Simulation summary

We ran HSEsol+SOC on the (010) surface of PdCs2Te2 [Immm, orthorhombic] (slab thickness = 12.3 Å) and found that its ionization energy is 3.93 eV.
When the (110) surface of PtRhMnMg [F-43m, cubic] (slab thickness = 4.3 Å) is calculated with TASK, the magnetic moment is 1.10 Bohr magnetons per atom.
We ran HSE on the (100) surface of FeCuCa2O3S [P4/nmm, tetragonal] (slab thickness = 3.7 Å) (remark: doubtful: it includes the strain energy of another functional's geometry) and found that its specific surface energy is 0.68 J/m².
When lithium substituting for copper (LiCu) (site 2 of 3) in AlCuTi [Amm2, orthorhombic] (substitution level 1/12) is calculated with PET-OMat-S (machine-learned potential), the substitutional energy is 0.85 eV.
When the (001) surface of Ga3ZnLa [P2_1/m, monoclinic] (slab thickness = 11.4 Å) is calculated with HSE, the computed Eg is 0.00 eV.
We ran GGA-PBEsol on oxygen substituting for selenium (OSe) in PdSe2 [Pa-3, cubic] (substitution level 1/16) and found that its substitutional energy is 0.16 eV.
We ran sX-LDA on the (11-20) surface of SnCdPbS3 [P3m1, trigonal] (slab thickness = 4.0 Å) and found that its ionization energy is 5.46 eV.
When potassium substituting for cesium (KCs) in ErNaCs2F6 [I4/mmm, tetragonal] (substitution level 1/6) is calculated with GGA-PBEsol (remark: not the ground state), the largest local magnetic moment (spin contribution) is 2.896 μB.
We ran r2SCAN+SOC on the (110) surface of LaPd2GeSb [P4/nmm] (4.5 Å film) and found that its E_vac − EF is 4.22 eV.
When MnFe4PtNi4 [P4mm] is calculated with SevenNet-l3i5 (machine-learned potential) (remark: doubtful: it relaxed to a cell whose proportions differ from the given one's by over 8%), the polycrystalline shear modulus in the Voigt-Reuss-Hill approximation is 88.02 GPa, the Hill Young's modulus EH is 236.5 GPa, the C11 is 367.4 GPa, the C12 is 182.6 GPa, the C13 is 224.8 GPa and the C33 is 275.6 GPa.
When Tl3Sr5 [Fmmm, orthorhombic] is calculated with HISS, the density of states within about 0.4 eV of the Fermi energy is 0.802 states/eV per atom.
When fluorite UO2 is calculated with PBEsol+U+SOC (remark: doubtful), the density of states within about 0.4 eV of the Fermi energy is 1.054 states/eV per atom.
When a neutral gallium-site vacancy (VGa) (site 6 of 7) in Ga7N2P3As2 [P1, triclinic] (28-atom supercell, elemental reference states) is calculated with r2SCAN+D3(BJ), the energy of formation is 4.34 eV.
We ran r²SCAN on Sc substituting for Hf in HfPtNiZn [I-4m2] (1 in 8) and found that its substitutional energy is -0.27 eV.
We ran HSE on a neutral aluminum-site vacancy (VAl) (site 2 of 5) in Al5CuNi2 [R3m, rhombohedral] (32 atoms per supercell) and found that its density of states within about 0.4 eV of the Fermi energy is 0.338 states/eV per atom.
We ran r²SCAN on the (010) surface of HgMg2S3 [Fdd2, orthorhombic] (slab thickness = 6.1 Å) and found that its ionization energy is 6.29 eV.
We ran GGA-PBEsol on the (010) surface of RhGeTe [Pbca] (9.6 Å film) and found that its E_vac − EF is 4.42 eV.
When the (010) surface of Ni3CoFe2 [Cmmm, orthorhombic] (slab thickness = 10.4 Å) is calculated with WC (remark: doubtful), the spin polarisation in the vicinity of the Fermi level is -72.46 %.
When a neutral zirconium-site vacancy (VZr) (site 2 of 2) in NbTi3Zr2N6 [Pmm2, orthorhombic] (48 atoms per supercell) is calculated with mBEEF, the density of states within about 0.4 eV of the Fermi energy is 0.389 states/eV per atom.
We ran GAM on tin substituting for aluminum (SnAl) in AlGaCu4TiSc [P4/mmm, tetragonal] (substitution level 1/4) and found that its density of states within about 0.4 eV of the Fermi energy is 0.344 states/eV per atom.
We ran GGA-PBEsol on W2Sc2C3 [C2/m, monoclinic] and found that its density of states within about 0.2 eV of the Fermi energy is 0.332 states/eV per atom.
When the (11-20) surface of GaMnMoC [P-3m1, trigonal] (slab thickness = 4.4 Å) is calculated with r2SCAN+rVV10, the computed Eg is 0.00 eV.
We ran PET-MAD-S 1.6 (machine-learned potential) on the (010) surface of In5N2As2Sb [Cm, monoclinic] (slab thickness = 6.0 Å) and found that its specific surface energy is 0.60 J/m².
We ran HSEsol on cadmium substituting for zinc (CdZn) in ZnCo2Y2 [P4/mbm, tetragonal] (substitution level 1/6) (remark: doubtful: the cell isn't fully relaxed) and found that its density of states within about 0.4 eV of the Fermi energy is 0.489 states/eV per atom, its spin polarisation in the vicinity of the Fermi level is -13.58 %, its net spin magnetic moment per cell is 11.35 μB and its largest local magnetic moment (spin contribution) is 1.688 μB.